Computed values

PBE run on Pb₂Bi (space group P6/mmm, hexagonal) finished: mean atomic volume = 32.0 Å³/atom